Calculated properties

Within r2SCAN, Sb-doped Σ5 (001) twist grain boundary in bcc Mo (most stable site, one solute atom per 0.99 nm²) is found to have a shortest Sb-Mo distance from the solute of 2.61 Å, a Bader charge of the Sb solute of -0.56 e and a Voronoi volume of the Sb solute of 17.1 Å³.